DFT results

When ordered ZnTe₀.₅S₀.₅ [R3m, rhombohedral] (temperature: 300, grain: 20, mass of: S, mass: 79.0) is calculated with Boltzmann equation in r²SCAN+rVV10, with S's mass set to 79, the mean LTC at 300 K and 20 nm grain size from BTE calculations with the r2SCAN meta-GGA after changing one element's atomic mass is 2.92 W m-1 K-1.